Computed values

Within r2SCAN, Se impurity at the coincidence-matched Cu(111)/Ta(110) (bcc) heterointerface (solute coverage 1 atom per 0.78 nm², 14:10 coincidence cell, 10.2° rotation, Ta strained 3.1% and -2.7%) (remark: not checked against measurements; an idealized interface, with no sites tried inside the Ta; the conductor would break within itself first) is found to have an impurity segregation energy at the cleaved Ta surface with respect to a substitutional site in the Cu bulk (negative values favour segregation) of -4.33 eV.